Calculated properties

At the PBEsol level, As3Mo2 (space group C2/m, no. 12) (+2% strain along [001], no Poisson relaxation) shows a density of states within about 0.2 eV of the Fermi level of 0.408 states/eV per atom, an energy relative to the unstrained cell of 5.498 meV/atom and a uniaxial stress, positive in tension of 5.062 GPa.

At the GFN1-xTB (tight binding) level, GeSiC (space group P-3m1) (-2.4% biaxial strain in the (0001) plane) shows a density of states within about 0.2 eV of the Fermi level of 0.230 states/eV per atom, an energy relative to the unstrained cell of 22.48 meV/atom and a mean in-plane stress, positive in tension of -7.631 GPa.

At the optPBE-vdW level, ScHfBi (space group I4/mmm) shows a density of states within about 0.2 eV of the Fermi level of 1.033 states/eV per atom.

According to PBEsol, anti-CdI2-type CTa2 (P = 7.5 GPa) has a density of states within about 0.2 eV of the Fermi level of 0.234 states/eV per atom and a mean Fermi velocity of 4.450 10⁵ m/s.

According to r2SCAN, Cu3Pt4 (space group R3, no. 146) (-1.5% strain along [1-100], no Poisson relaxation) has a density of states within about 0.2 eV of the Fermi level of 0.746 states/eV per atom, an energy relative to the unstrained cell of 3.524 meV/atom and a uniaxial stress, positive in tension of -5.284 GPa.

According to LDA+U, CeCuPb (space group P63/mmc, no. 194) has a density of states within about 0.2 eV of the Fermi level of 3.471 states/eV per atom, a spin polarisation near the Fermi level of 83.01 % and a largest spin moment on one atom of 0.761 μB.

According to LDA, HfSe6SnSr2 (space group P4mm, no. 99) has a density of states within about 0.2 eV of the Fermi level of 0.420 states/eV per atom.

According to WC, AuCuPd4Sn4 (space group Pm, no. 6) has a density of states within about 0.2 eV of the Fermi level of 0.359 states/eV per atom.

At the TM level, Pd5Re (space group Cmmm, no. 65) shows a density of states within about 0.2 eV of the Fermi level of 0.937 states/eV per atom.

At the r2SCAN level, Ba4O3 (space group R-3m) (at 4 GPa) shows a density of states within about 0.2 eV of the Fermi level of 0.335 states/eV per atom.

At the r2SCAN level, ordered LuIn0.5Ga0.5 (space group P4/mmm, no. 123) (remark: doubtful) shows a density of states within about 0.2 eV of the Fermi level of 0.509 states/eV per atom and a mean Fermi velocity of 5.177 10⁵ m/s.

According to HSE06, YPb2 (space group Cmcm) has a density of states within about 0.2 eV of the Fermi level of 0.383 states/eV per atom.

According to HSE06, Sc3Se2Te2 (space group C2/m, no. 12) has a density of states within about 0.2 eV of the Fermi level of 0.261 states/eV per atom.

According to vdW-DF, CoCuSn2 (space group P-3m1, no. 164) has a density of states within about 0.2 eV of the Fermi level of 0.765 states/eV per atom and a mean Fermi velocity of 4.806 10⁵ m/s.

At the AM05 level, CrFe2NZn (space group P4/mmm, no. 123) shows a density of states within about 0.2 eV of the Fermi level of 1.027 states/eV per atom, a spin polarisation near the Fermi level of 2.71 % and a largest spin moment on one atom of 1.147 μB.

At the WC level, CuLaO3 (space group Pm-3m, no. 221) shows a density of states within about 0.2 eV of the Fermi level of 0.223 states/eV per atom.